First-principles data

Calculations on diffusion of interstitial Ar in tungsten mononitride (WN) (Pm-3m) (resting state: Ar_N + kicked-out N) with r2SCAN+rVV10 on rescaled r2SCAN geometries (remark: not checked against measurements; the lowest interstitial has a host atom off its site, which may take a high barrier to reach; in the undisturbed crystal it would dissolve less, bind to vacancies much more strongly and perhaps move faster; the small cell strains the interstitial, raising its energy; a lower path may have been missed; reaching this path from the most stable site may cost more) yield a migration energy for three-dimensional diffusion excluding zero-point energy of 3.77 eV and a ZPE-corrected 3D migration barrier (ZPE from r2SCAN) of 3.78 eV.
With RPBE on rescaled r2SCAN geometries, we obtain for diffusion of interstitial Ar in zirconium disilicide (ZrSi2) (Cmcm) (resting state: Ar_Si + kicked-out Si) (remark: not checked against measurements; the small cell strains the saddle, raising its energy; reaching this path from the most stable site may cost more) a migration energy for three-dimensional diffusion excluding zero-point energy of 3.57 eV and a ZPE-corrected 3D migration barrier (ZPE from r2SCAN) of 3.56 eV.